Simulation summary

At the RPBE at r²SCAN's lattice level, the carbon–hydrogen complex (Cᵢ–Hᵢ) in diamond cubic Si (charge 0, C1 symmetry, local vibrational mode: the 2nd highest of 7, a bend or wag of H across its bond to C) shows a harmonic wavenumber for a supercell of 64 lattice sites with single-k-point sampling of 1062 cm⁻¹. At the r²SCAN+rVV10 level, the band of the symmetric N-H stretch of NH2 bonded to two Ru (one mode per cell) at the reacting site after the step NH3 → NH2* + H* (NH3 dissociates at a bond to H) on Ru(0001) with no preadsorbed species (supercell cross-section 1.0 nm²) (remark: such values missed their lab check in r2SCAN+rVV10; the product may have lower forms) shows a harmonic frequency of 3406 cm⁻¹, an anharmonicity-corrected wavenumber (Morse model) of 3237 cm⁻¹ and a harmonic frequency of the deuterated isotopologue (D replacing H) of 2460 cm⁻¹. According to rev-vdW-DF2, the band of the Mo-O stretch of O bonded to Al and Mo (mixed with the bend of OH bonded to two Al; one mode per cell) at the reacting site after the step O-H* + MoCl5 → O-MoCl4* + HCl on hydroxylated α-Al₂O₃(0001) surface with 15.3 bridging OH groups per nm² (supercell cross-section 1.4 nm²) (remark: such values missed their lab check in r2SCAN+rVV10; the product may have lower forms) has a harmonic frequency of 897 cm⁻¹. According to PBEsol, the band of the torsion of OH bonded to Si (mixed with the bend of OH bonded to Hf; one mode per cell) at the reacting site after the step Hf-O-H* + SiH3(NiPr2) → Hf-O-SiH3* + HNiPr2 (earlier: HfCl4 binds at O-H and loses Cl as HCl, then H2O replaces the grafted group's Cl with OH, releasing HCl (three times)) on α-cristobalite SiO₂(101) surface with 4.9 single silanol groups per nm² (supercell cross-section 1.6 nm²) (remark: such values missed their lab check in r2SCAN+rVV10; the product may have lower forms) has a harmonic frequency of 854 cm⁻¹.